| crystal | space group | functional | result |
|---|---|---|---|
| Ba2NBr | R-3m | DFT-HSE06 | calculated least direct gap 1.96 eV |
| zirconium cobalt silicide ZrCoSi | Pnma, orthorhombic | DFT-r2SCAN | density 6.68 g/cm³; energy above competing phases -37 meV/atom; cohesive energy 5.84 eV/atom; states at Fermi level 0.45 per eV per atom |